HSE06 + Boltzmann transport with a constant mean free path gives Li2ZnSi (space group P63/mmc) (r2SCAN structure) (remark: the same calculation in r2SCAN missed its lab check; so anisotropic that a polycrystal's value can lie far from the mean) an ordinary weak-field Hall coefficient at 295 K (negative if electron-like) (field along a) of -23.6 ×10⁻¹⁰ m³/C, an ordinary weak-field Hall coefficient at 295 K (negative if electron-like) (field along c) of 27.6 ×10⁻¹⁰ m³/C and an ordinary weak-field Hall coefficient at 295 K (negative if electron-like) (averaged over directions) of -6.53 ×10⁻¹⁰ m³/C.

HSE06 + Boltzmann transport with a constant relaxation time gives Y$_{3}$In$_{5}$ (space group Cmcm, orthorhombic) (geometry optimized at the r²SCAN level, axis convention b < a < c) (remark: the same calculation in r2SCAN missed its lab check on Hall coefficients for a constant mean free path; the mean Hall coefficient's sign depends on the scattering that is assumed) an ordinary weak-field Hall coefficient at 295 K (negative if electron-like) (field along a) of -0.974 ×10⁻¹⁰ m³/C, an ordinary weak-field Hall coefficient at 295 K (negative if electron-like) (field along b) of -5.45 ×10⁻¹⁰ m³/C, an ordinary weak-field Hall coefficient at 295 K (negative if electron-like) (field along c) of -6.07 ×10⁻¹⁰ m³/C and an ordinary weak-field Hall coefficient at 295 K (negative if electron-like) (averaged over directions) of -4.16 ×10⁻¹⁰ m³/C.

LAK + Boltzmann transport with a constant mean free path gives La2Ni2In (space group Pbam) (r2SCAN structure, axes c < a < b) (remark: the same calculation in r2SCAN missed its lab check; so anisotropic that a polycrystal's value can lie far from the mean) an ordinary weak-field Hall coefficient at 295 K (negative if electron-like) (field along a) of 1.12 ×10⁻¹⁰ m³/C, an ordinary weak-field Hall coefficient at 295 K (negative if electron-like) (field along b) of -1.19 ×10⁻¹⁰ m³/C, an ordinary weak-field Hall coefficient at 295 K (negative if electron-like) (field along c) of -10.5 ×10⁻¹⁰ m³/C and an ordinary weak-field Hall coefficient at 295 K (negative if electron-like) (averaged over directions) of -3.53 ×10⁻¹⁰ m³/C.

r2SCAN + Boltzmann transport with a constant relaxation time gives NbRh (space group Pmma, orthorhombic) (structure optimized with r2SCAN, axes chosen so that a > c > b) (remark: this method missed its lab check on Hall coefficients for a constant mean free path) an ordinary weak-field Hall coefficient at 295 K (negative if electron-like) (field along a) of 0.941 ×10⁻¹⁰ m³/C, an ordinary weak-field Hall coefficient at 295 K (negative if electron-like) (field along b) of 2.02 ×10⁻¹⁰ m³/C, an ordinary weak-field Hall coefficient at 295 K (negative if electron-like) (field along c) of 1.43 ×10⁻¹⁰ m³/C and an ordinary weak-field Hall coefficient at 295 K (negative if electron-like) (averaged over directions) of 1.46 ×10⁻¹⁰ m³/C.

LAK + Boltzmann transport with a constant relaxation time gives LaAl (space group Cmcm) (r2SCAN structure, axes c < b < a) (remark: the same calculation in r2SCAN missed its lab check on Hall coefficients for a constant mean free path; so anisotropic that a polycrystal's value can lie far from the mean) an ordinary weak-field Hall coefficient at 295 K (negative if electron-like) (field along a) of -14.1 ×10⁻¹⁰ m³/C, an ordinary weak-field Hall coefficient at 295 K (negative if electron-like) (field along b) of 14.8 ×10⁻¹⁰ m³/C, an ordinary weak-field Hall coefficient at 295 K (negative if electron-like) (field along c) of -23.2 ×10⁻¹⁰ m³/C and an ordinary weak-field Hall coefficient at 295 K (negative if electron-like) (averaged over directions) of -7.48 ×10⁻¹⁰ m³/C.

r2SCAN + Boltzmann transport with a constant relaxation time predicts that Cu$_{2}$As (space group P4/nmm, tetragonal) (cell and coordinates from the r²SCAN meta-GGA) (remark: this method missed its lab check on Hall coefficients for a constant mean free path) has an ordinary weak-field Hall coefficient at 295 K (negative if electron-like) (field along a) of 0.532 ×10⁻¹⁰ m³/C, an ordinary weak-field Hall coefficient at 295 K (negative if electron-like) (field along c) of 1.40 ×10⁻¹⁰ m³/C and an ordinary weak-field Hall coefficient at 295 K (negative if electron-like) (averaged over directions) of 0.823 ×10⁻¹⁰ m³/C.

r2SCAN + Boltzmann transport with a constant mean free path gives FeSi-type rhenium monosilicide (cell and coordinates from the r²SCAN meta-GGA) (remark: this method missed its lab check; the mean Hall coefficient's sign depends on the scattering that is assumed; the bands' parts of the mean Hall coefficient nearly cancel, so unequal scattering could change even its sign) an ordinary weak-field Hall coefficient at 295 K (negative if electron-like) of 0.297 ×10⁻¹⁰ m³/C.

LAK + Boltzmann transport with a constant relaxation time predicts that fluorite-type AuGa$_{2}$ (cell and coordinates from the r²SCAN meta-GGA) (remark: the same calculation in r2SCAN missed its lab check on Hall coefficients for a constant mean free path) has an ordinary weak-field Hall coefficient at 295 K (negative if electron-like) of 1.57 ×10⁻¹⁰ m³/C.

r2SCAN + Boltzmann transport with a constant relaxation time gives Li$_{3}$Au (space group Fm$\bar{3}$m, cubic) (cell and coordinates from the r²SCAN meta-GGA) (remark: this method missed its lab check on Hall coefficients for a constant mean free path; the lattice has imaginary phonons at 295 K in one or more functionals; the mean Hall coefficient's sign depends on the scattering that is assumed) an ordinary weak-field Hall coefficient at 295 K (negative if electron-like) of 0.783 ×10⁻¹⁰ m³/C.

LAK + Boltzmann transport with a constant relaxation time gives CaAg2 (space group Imma) (r2SCAN structure, axes a < b < c) (remark: the same calculation in r2SCAN missed its lab check on Hall coefficients for a constant mean free path) an ordinary weak-field Hall coefficient at 295 K (negative if electron-like) (field along a) of -4.71 ×10⁻¹⁰ m³/C, an ordinary weak-field Hall coefficient at 295 K (negative if electron-like) (field along b) of -2.12 ×10⁻¹⁰ m³/C, an ordinary weak-field Hall coefficient at 295 K (negative if electron-like) (field along c) of -1.90 ×10⁻¹⁰ m³/C and an ordinary weak-field Hall coefficient at 295 K (negative if electron-like) (averaged over directions) of -2.91 ×10⁻¹⁰ m³/C.

r2SCAN + Boltzmann transport with a constant relaxation time gives skutterudite NiSb$_{3}$ (cell and coordinates from the r²SCAN meta-GGA) (remark: this method missed its lab check on Hall coefficients for a constant mean free path) an ordinary weak-field Hall coefficient at 295 K (negative if electron-like) of -3.76 ×10⁻¹⁰ m³/C.

HSE06 + Boltzmann transport with a constant relaxation time gives Ba7Al4Ge9 (space group Fmm2) (r2SCAN structure, axes c < a < b) (remark: the same calculation in r2SCAN missed its lab check on Hall coefficients for a constant mean free path; so anisotropic that a polycrystal's value can lie far from the mean) an ordinary weak-field Hall coefficient at 295 K (negative if electron-like) (field along a) of 5.93 ×10⁻¹⁰ m³/C, an ordinary weak-field Hall coefficient at 295 K (negative if electron-like) (field along b) of 1.99 ×10⁻¹⁰ m³/C, an ordinary weak-field Hall coefficient at 295 K (negative if electron-like) (field along c) of -47.1 ×10⁻¹⁰ m³/C and an ordinary weak-field Hall coefficient at 295 K (negative if electron-like) (averaged over directions) of -13.0 ×10⁻¹⁰ m³/C.

r2SCAN + Boltzmann transport with a constant relaxation time predicts that anti-ThCr2Si2-type La$_{2}$BiO$_{2}$ (cell and coordinates from the r²SCAN meta-GGA) (remark: this method missed its lab check on Hall coefficients for a constant mean free path; so anisotropic that a polycrystal's value can lie far from the mean; numerically unsure, as it hardly conducts in one direction) has an ordinary weak-field Hall coefficient at 295 K (negative if electron-like) (field along a) of 14.2 ×10⁻¹⁰ m³/C, an ordinary weak-field Hall coefficient at 295 K (negative if electron-like) (field along c) of 0.289 ×10⁻¹⁰ m³/C and an ordinary weak-field Hall coefficient at 295 K (negative if electron-like) (averaged over directions) of 9.58 ×10⁻¹⁰ m³/C.

r2SCAN + Boltzmann transport with a constant mean free path predicts that LiCaSi$_{2}$ (space group Pnma, orthorhombic) (geometry optimized at the r²SCAN level, axis convention b < a < c) (remark: this method missed its lab check; so anisotropic that a polycrystal's value can lie far from the mean) has an ordinary weak-field Hall coefficient at 295 K (negative if electron-like) (field along a) of 4.49 ×10⁻¹⁰ m³/C, an ordinary weak-field Hall coefficient at 295 K (negative if electron-like) (field along b) of 7.84 ×10⁻¹⁰ m³/C, an ordinary weak-field Hall coefficient at 295 K (negative if electron-like) (field along c) of 4.60 ×10⁻¹⁰ m³/C and an ordinary weak-field Hall coefficient at 295 K (negative if electron-like) (averaged over directions) of 5.64 ×10⁻¹⁰ m³/C.

LAK + Boltzmann transport with a constant mean free path predicts that D0c Pt$_{3}$Al (cell and coordinates from the r²SCAN meta-GGA) (remark: the same calculation in r2SCAN missed its lab check; the lattice has imaginary phonons at 295 K in one or more functionals; the mean Hall coefficient's sign depends on the scattering that is assumed) has an ordinary weak-field Hall coefficient at 295 K (negative if electron-like) (field along a) of -0.481 ×10⁻¹⁰ m³/C, an ordinary weak-field Hall coefficient at 295 K (negative if electron-like) (field along c) of 0.711 ×10⁻¹⁰ m³/C and an ordinary weak-field Hall coefficient at 295 K (negative if electron-like) (averaged over directions) of -0.083 ×10⁻¹⁰ m³/C.

r2SCAN + spin-orbit coupling + Boltzmann transport with a constant relaxation time gives LaPdSn2 (space group Cmcm) (r2SCAN structure, axes a < c < b) (remark: the same calculation in r2SCAN missed its lab check on Hall coefficients for a constant mean free path; a component's sign depends on the scattering that is assumed; so anisotropic that a polycrystal's value can lie far from the mean) an ordinary weak-field Hall coefficient at 295 K (negative if electron-like) (field along a) of 7.09 ×10⁻¹⁰ m³/C, an ordinary weak-field Hall coefficient at 295 K (negative if electron-like) (field along b) of 0.572 ×10⁻¹⁰ m³/C, an ordinary weak-field Hall coefficient at 295 K (negative if electron-like) (field along c) of 1.27 ×10⁻¹⁰ m³/C and an ordinary weak-field Hall coefficient at 295 K (negative if electron-like) (averaged over directions) of 2.98 ×10⁻¹⁰ m³/C.

LAK + Boltzmann transport with a constant relaxation time predicts that divanadium hydride (space group C2/m, monoclinic) (geometry optimized at the r²SCAN level, axis convention b < a < c) (remark: the same calculation in r2SCAN missed its lab check on Hall coefficients for a constant mean free path; the lattice has imaginary phonons at 295 K in one or more functionals) has an ordinary weak-field Hall coefficient at 295 K (negative if electron-like) (averaged over directions) of 1.48 ×10⁻¹⁰ m³/C.

LAK + Boltzmann transport with a constant relaxation time gives cubic Laves phase HfW$_{2}$ (cell and coordinates from the r²SCAN meta-GGA) (remark: the same calculation in r2SCAN missed its lab check on Hall coefficients for a constant mean free path; the mean Hall coefficient's sign depends on the scattering that is assumed) an ordinary weak-field Hall coefficient at 295 K (negative if electron-like) of 0.690 ×10⁻¹⁰ m³/C.

HSE06 + Boltzmann transport with a constant relaxation time gives HfNiGa (space group P$\bar{6}$2m, hexagonal) (cell and coordinates from the r²SCAN meta-GGA) (remark: the same calculation in r2SCAN missed its lab check on Hall coefficients for a constant mean free path; may not be converged; so anisotropic that a polycrystal's value can lie far from the mean; numerically unsure, as it hardly conducts in one direction) an ordinary weak-field Hall coefficient at 295 K (negative if electron-like) (field along a) of 0.656 ×10⁻¹⁰ m³/C, an ordinary weak-field Hall coefficient at 295 K (negative if electron-like) (field along c) of 0.221 ×10⁻¹⁰ m³/C and an ordinary weak-field Hall coefficient at 295 K (negative if electron-like) (averaged over directions) of 0.511 ×10⁻¹⁰ m³/C.

HSE06 + Boltzmann transport with a constant mean free path gives LaIr2Si2 (space group I4/mmm) (r2SCAN structure) (remark: the same calculation in r2SCAN missed its lab check; so anisotropic that a polycrystal's value can lie far from the mean) an ordinary weak-field Hall coefficient at 295 K (negative if electron-like) (field along a) of 4.32 ×10⁻¹⁰ m³/C, an ordinary weak-field Hall coefficient at 295 K (negative if electron-like) (field along c) of 0.521 ×10⁻¹⁰ m³/C and an ordinary weak-field Hall coefficient at 295 K (negative if electron-like) (averaged over directions) of 3.05 ×10⁻¹⁰ m³/C.

r2SCAN + Boltzmann transport with a constant relaxation time predicts that Lu$_{5}$Pt$_{3}$ (space group P6$_{3}$/mcm, hexagonal) (cell and coordinates from the r²SCAN meta-GGA) (remark: this method missed its lab check on Hall coefficients for a constant mean free path; a component's sign depends on the scattering that is assumed) has an ordinary weak-field Hall coefficient at 295 K (negative if electron-like) (field along a) of 2.52 ×10⁻¹⁰ m³/C, an ordinary weak-field Hall coefficient at 295 K (negative if electron-like) (field along c) of 0.765 ×10⁻¹⁰ m³/C and an ordinary weak-field Hall coefficient at 295 K (negative if electron-like) (averaged over directions) of 1.94 ×10⁻¹⁰ m³/C.

r2SCAN + Boltzmann transport with a constant mean free path predicts that thiospinel CuRh$_{2}$S$_{4}$ (cell and coordinates from the r²SCAN meta-GGA) (remark: this method missed its lab check; the mean Hall coefficient's sign depends on the scattering that is assumed; the bands' parts of the mean Hall coefficient nearly cancel, so unequal scattering could change even its sign) has an ordinary weak-field Hall coefficient at 295 K (negative if electron-like) of 0.815 ×10⁻¹⁰ m³/C.

LAK + Boltzmann transport with a constant mean free path gives Rh$_{2}$As (space group Fm$\bar{3}$m, cubic) (cell and coordinates from the r²SCAN meta-GGA) (remark: the same calculation in r2SCAN missed its lab check) an ordinary weak-field Hall coefficient at 295 K (negative if electron-like) of 2.76 ×10⁻¹⁰ m³/C.

HSE06 + Boltzmann transport with a constant mean free path predicts that Ir$_{5}$Sn$_{7}$ (space group I4mm, tetragonal) (cell and coordinates from the r²SCAN meta-GGA) (remark: the same calculation in r2SCAN missed its lab check) has an ordinary weak-field Hall coefficient at 295 K (negative if electron-like) (field along a) of 12.9 ×10⁻¹⁰ m³/C, an ordinary weak-field Hall coefficient at 295 K (negative if electron-like) (field along c) of 11.7 ×10⁻¹⁰ m³/C and an ordinary weak-field Hall coefficient at 295 K (negative if electron-like) (averaged over directions) of 12.5 ×10⁻¹⁰ m³/C.

r2SCAN + Boltzmann transport with a constant relaxation time predicts that CrB-type ZrNi (r²SCAN geometry, a < c < b setting) (remark: this method missed its lab check on Hall coefficients for a constant mean free path; the lattice has imaginary phonons at 295 K in one or more functionals; a component's sign depends on the scattering that is assumed) has an ordinary weak-field Hall coefficient at 295 K (negative if electron-like) (field along a) of -2.46 ×10⁻¹⁰ m³/C, an ordinary weak-field Hall coefficient at 295 K (negative if electron-like) (field along b) of 0.019 ×10⁻¹⁰ m³/C, an ordinary weak-field Hall coefficient at 295 K (negative if electron-like) (field along c) of -2.34 ×10⁻¹⁰ m³/C and an ordinary weak-field Hall coefficient at 295 K (negative if electron-like) (averaged over directions) of -1.59 ×10⁻¹⁰ m³/C.

r2SCAN + Boltzmann transport with a constant mean free path gives Pt5CdAs (space group P4/mmm) (r2SCAN structure) (remark: this method missed its lab check) an ordinary weak-field Hall coefficient at 295 K (negative if electron-like) (field along a) of 6.44 ×10⁻¹⁰ m³/C, an ordinary weak-field Hall coefficient at 295 K (negative if electron-like) (field along c) of 3.30 ×10⁻¹⁰ m³/C and an ordinary weak-field Hall coefficient at 295 K (negative if electron-like) (averaged over directions) of 5.39 ×10⁻¹⁰ m³/C.

PBEsol + Boltzmann transport with a constant relaxation time gives Mg$_{2}$Ru$_{5}$B$_{4}$ (space group Pbam, orthorhombic) (structure optimized with r2SCAN, axes chosen so that b > a > c) (remark: the same calculation in r2SCAN missed its lab check on Hall coefficients for a constant mean free path; a component's sign depends on the scattering that is assumed; so anisotropic that a polycrystal's value can lie far from the mean) an ordinary weak-field Hall coefficient at 295 K (negative if electron-like) (field along a) of 4.09 ×10⁻¹⁰ m³/C, an ordinary weak-field Hall coefficient at 295 K (negative if electron-like) (field along b) of 4.81 ×10⁻¹⁰ m³/C, an ordinary weak-field Hall coefficient at 295 K (negative if electron-like) (field along c) of 0.872 ×10⁻¹⁰ m³/C and an ordinary weak-field Hall coefficient at 295 K (negative if electron-like) (averaged over directions) of 3.26 ×10⁻¹⁰ m³/C.

HSE06 + Boltzmann transport with a constant mean free path gives MoRhP (space group Pnma, orthorhombic) (geometry optimized at the r²SCAN level, axis convention b < a < c) (remark: the same calculation in r2SCAN missed its lab check; the mean Hall coefficient's sign depends on the scattering that is assumed; so anisotropic that a polycrystal's value can lie far from the mean) an ordinary weak-field Hall coefficient at 295 K (negative if electron-like) (field along a) of 12.4 ×10⁻¹⁰ m³/C, an ordinary weak-field Hall coefficient at 295 K (negative if electron-like) (field along b) of -32.9 ×10⁻¹⁰ m³/C, an ordinary weak-field Hall coefficient at 295 K (negative if electron-like) (field along c) of -10.0 ×10⁻¹⁰ m³/C and an ordinary weak-field Hall coefficient at 295 K (negative if electron-like) (averaged over directions) of -10.2 ×10⁻¹⁰ m³/C.

r2SCAN + spin-orbit coupling + Boltzmann transport with a constant relaxation time gives ordered ZrSb$_{0.5}$P$_{0.5}$ (space group P6$_{3}$/mmc, hexagonal) (cell and coordinates from the r²SCAN meta-GGA) (remark: the same calculation in r2SCAN missed its lab check on Hall coefficients for a constant mean free path) an ordinary weak-field Hall coefficient at 295 K (negative if electron-like) (field along a) of -9.40 ×10⁻¹⁰ m³/C, an ordinary weak-field Hall coefficient at 295 K (negative if electron-like) (field along c) of -5.24 ×10⁻¹⁰ m³/C and an ordinary weak-field Hall coefficient at 295 K (negative if electron-like) (averaged over directions) of -8.01 ×10⁻¹⁰ m³/C.

LAK + Boltzmann transport with a constant mean free path predicts that Sr2Pt2In (space group C2/c) (r2SCAN structure, axes b < c < a) (remark: the same calculation in r2SCAN missed its lab check; a component's sign depends on the scattering that is assumed) has an ordinary weak-field Hall coefficient at 295 K (negative if electron-like) (averaged over directions) of -1.42 ×10⁻¹⁰ m³/C.

HSE06 + Boltzmann transport with a constant relaxation time gives NbPS (space group Immm, orthorhombic) (relaxed using the r2SCAN functional, a the shortest axis and c the longest) (remark: the same calculation in r2SCAN missed its lab check on Hall coefficients for a constant mean free path; so anisotropic that a polycrystal's value can lie far from the mean) an ordinary weak-field Hall coefficient at 295 K (negative if electron-like) (field along a) of 1.21 ×10⁻¹⁰ m³/C, an ordinary weak-field Hall coefficient at 295 K (negative if electron-like) (field along b) of -10.7 ×10⁻¹⁰ m³/C, an ordinary weak-field Hall coefficient at 295 K (negative if electron-like) (field along c) of -4.04 ×10⁻¹⁰ m³/C and an ordinary weak-field Hall coefficient at 295 K (negative if electron-like) (averaged over directions) of -4.50 ×10⁻¹⁰ m³/C.

r2SCAN + Boltzmann transport with a constant mean free path predicts that LaNi$_{4}$Si (space group Cmmm, orthorhombic) (structure optimized with r2SCAN, axes chosen so that b > a > c) (remark: this method missed its lab check) has an ordinary weak-field Hall coefficient at 295 K (negative if electron-like) (field along a) of -0.711 ×10⁻¹⁰ m³/C, an ordinary weak-field Hall coefficient at 295 K (negative if electron-like) (field along b) of 0.249 ×10⁻¹⁰ m³/C, an ordinary weak-field Hall coefficient at 295 K (negative if electron-like) (field along c) of -2.80 ×10⁻¹⁰ m³/C and an ordinary weak-field Hall coefficient at 295 K (negative if electron-like) (averaged over directions) of -1.09 ×10⁻¹⁰ m³/C.